- vacuum-separated HfO₂ (100) slab containing 6 cation planes and constructed from the antipolar orthorhombic structure (space group Pbca), indexed on a 10.0 × 5.2 × 5.0 Å cell, at -3% biaxial strain, bare: r²SCAN+rVV10 (remark: not checked against measurements; it may have no barrier to the lower form; only metastable) mean M–(μ_2-O) bond distance on the face with the lower vacuum energy level 2.01 Å, avg. O Bader charge (bound to 2 cations, lower-E_vac face) -1.27 e, mean M–(μ_3-O) bond distance on the face with the lower vacuum energy level 2.07 Å, avg. O Bader charge (bound to 3 cations, lower-E_vac face) -1.30 e, mean M–(μ_4-O) bond distance on the face with the lower vacuum energy level 2.18 Å, avg. O Bader charge (bound to 4 cations, lower-E_vac face) -1.33 e